DFT results

1. K3Bi5(PO4)6 (C2/c): DFT-HSE06 calculated lowest direct bandgap 5.66 eV, calculated energy gap including spin-orbit interaction 4.74 eV, calculated direct gap E_g,dir with spin-orbit coupling included 4.76 eV
2. ordered K1.5Na0.5RuO4 (C2/c): DFT-HSE06 calculated lowest direct bandgap 2.59 eV
3. Cs2KNiF6 (I4/mmm): DFT-HSE06 calculated lowest direct bandgap 3.06 eV
4. ordered Cs1.5K0.5Se (P-4m2): DFT-HSE06 calculated lowest direct bandgap 2.70 eV, calculated energy gap including spin-orbit interaction 2.56 eV